Calculated properties

Calculations on BaZnPF [P4/nmm] with r2SCAN+SOC (remark: The undoped crystal's own electrons and holes change the coefficient by 10 μV/K or more up to 10¹⁸ per cm³ at 600 K and up to 10¹⁹ at 900 K, and the second set's often at heavier doping and lower temperature too. Those values hang on the gap, and on giving electrons and holes the same relaxation time. r2SCAN usually makes a gap too narrow. HSE06 gives these bands a gap of 1.19 eV) yield a undoped Seebeck coefficient (600 K) of -263 μV/K and a undoped Seebeck coefficient (900 K) of -166 μV/K. With r²SCAN, we obtain for orthorhombic Ti3O3N2 [Cmc2_1, no. 36] a computed non-polar reference's band gap of 1.79 eV. With r2SCAN+U+rVV10 and HSE06, we obtain for monoclinic Mn(CO3)(SO4) [P2_1/m, no. 11] (remark: has imaginary modes) an electronic permittivity of 3.32, a refractive index of 1.82, a birefringence of 0.260, a reflectance below the gap of 0.085, an electronic polarisability of 12.3 Å³ per formula unit and a highest polar longitudinal frequency of 1784 cm-1. Calculations on hexagonal IrAl3 [P6_3/mmc, no. 194] with r²SCAN yield a plasma energy of 3.4 eV, a root mean square Fermi speed of 0.54 ×10⁶ m/s, a states of both spins at Fermi level of 0.23 per eV per atom, an electron phonon coupling lambda of 0.59, a transport electron phonon coupling of 0.36 and a phonon energy below which half of the transport coupling lies of 14 meV. With r2SCAN+rVV10, we obtain for Rb2AgNbS4 [Fddd] (at 300 K) a lattice thermal conductivity (a) of 0.65 W/(m K), a lattice thermal conductivity (b) of 0.35 W/(m K) and a lattice thermal conductivity (c) of 0.36 W/(m K). With r²SCAN, we obtain for monoclinic double perovskite Sr2HoNbO6 a static dielectric constant of 31.2. Measurements on Sr2HoNbO6 (phase not stated) find a static permittivity of 32 (ceramic, microwave frequency). Calculations on monoclinic Cs2AlP3O10 [P2_1/c, no. 14] with r²SCAN yield a vibrational free energy (50 K) of 89 meV/atom, a vibrational free energy (100 K) of 87 meV/atom, a vibrational free energy (200 K) of 76 meV/atom, a vibrational free energy (298 K) of 59 meV/atom, a vibrational free energy (600 K) of -26 meV/atom and a vibrational free energy (1000 K) of -189 meV/atom. Calculations on monoclinic Zr(PO4)F [C2/c, no. 15] (at 300 K) with r²SCAN yield a median speed (heat carriers along the best direction) of 3.2 km/s and a median lifetime (heat carriers along the best direction) of 6.8 ps. Calculations on trigonal Y2O2S (at 300 K) with r²SCAN yield a lattice thermal conductivity (a) of 18 W/(m K), a lattice thermal conductivity (b) of 18 W/(m K) and a lattice thermal conductivity (c) of 13 W/(m K). Calculations on orthorhombic ZrSnTe4 [Cmc2_1, no. 36] with r2SCAN+rVV10 and r2SCAN yield an elastic constant (C11) of 81.4 GPa, an elastic constant (C12) of 13.9 GPa, an elastic constant (C13) of 13.2 GPa, an elastic constant (C22) of 27.8 GPa, an elastic constant (C23) of 13.8 GPa and an elastic constant (C33) of 61.8 GPa. With r2SCAN+SOC, we obtain for electrons in LiSiBO4 [I-4] a Seebeck coefficient at 600 K (doping 1e+18 per cm³) of -511 μV/K, a Seebeck coefficient at 600 K (doping 1e+19 per cm³) of -315 μV/K and a Seebeck coefficient at 600 K (doping 1e+20 per cm³) of -137 μV/K. With r²SCAN, we obtain for orthorhombic Ba2SrF6 [Immm, no. 71] (at 300 K) a cubic forces at classical thermal displacements percent of harmonic of 23, a four phonon percent of heat carrying phonons scattering of 7 and a tunnelling percent of conductivity of 5. Calculations on trigonal Ba3Si6O9N4 [P3, no. 143] (at 600 K) with r²SCAN yield a lattice thermal conductivity (a) of 2.4 W/(m K), a lattice thermal conductivity (b) of 2.4 W/(m K) and a lattice thermal conductivity (c) of 1.5 W/(m K). With r2SCAN+U, we obtain for LaCu3Fe4O12 [Im-3] a rms displacement along one axis at 0 K (La) of 0.031 Å, a rms displacement along one axis at 0 K (Cu) of 0.036 Å, a rms displacement along one axis at 0 K (Fe) of 0.038 Å and a rms displacement along one axis at 0 K (O) of 0.053 Å. Calculations on cubic ZrC (at 300 K) with r²SCAN yield a median free path (heat carriers) of 66 nm, a median speed (heat carriers) of 3.9 km/s and a median lifetime (heat carriers) of 14 ps. Calculations on CuZnRhO4 [Imma] (at 600 K) with r²SCAN yield a lattice thermal conductivity (a) of 9.3 W/(m K), a lattice thermal conductivity (b) of 12 W/(m K) and a lattice thermal conductivity (c) of 9.4 W/(m K).